First-principles data

RPBE gives a stepped Ni(100) surface with a single Rh adatom at a close-packed step a distance to the nearest Ni atom (at the step's foot) of 2.47 Å, a Bader charge (at the step's foot) of -0.19 e and a magnitude of its Hirshfeld spin moment (at the step's foot) of 1.09 μB.